First-principles data

At the PBE+D3(BJ) level, ordered BiSbS1.5Te1.5 (#8) shows an E_form of -0.26 eV atom⁻¹.
At the PBE level, CrVO4-type FePO4 shows an E_form of -1.78 eV atom⁻¹. In the lab, FePO4 (phase not stated) shows a formation enthalpy of -299.6 kcal/mol (298 K).
According to r2SCAN, cubic Na3PSe4 (I-43m) has an E_form of -0.91 eV atom⁻¹.
At the PBE level, BeO (#216) shows an E_form of -2.73 eV atom⁻¹. In experiments on BeO (P63mc), the formation enthalpy is -599 kJ/mol (298 K).
At the PBE level, O1-LiTiS2 (remark: doubtful: it includes the strain energy of another functional's geometry) shows an E_form of -1.53 eV atom⁻¹.
According to PET-OMAD-S (machine-learned potential), TaS2 (#12) (remark: doubtful: it includes the strain energy of another functional's geometry) has an E_form of -1.11 eV atom⁻¹. In experiments on TaS2 (phase not stated), the formation enthalpy is -354 kJ/mol (298.15 K).
According to SCAN, Sr2HfNbO6 (#123) (remark: doubtful: it includes the strain energy of another functional's geometry) has an E_form of -3.37 eV atom⁻¹.
According to PBEsol, Ti3CrN4 (C2/m) has an E_form of -1.58 eV atom⁻¹.